First-principles data

HSE gives Sn3WS6Se2 [P3m1] a calculated band gap of 0.00 eV. HSE predicts that InGaAl2Sb4 [P-4m2] has a calculated band gap of 1.13 eV. r2SCAN0 predicts that orthorhombic MgCdHgS₃ [Imm2] has a calculated band gap of 2.92 eV. rVV10 predicts that triclinic IBrCl₂ [P1̄] (at p = 8 GPa) has a calculated band gap of 0.67 eV.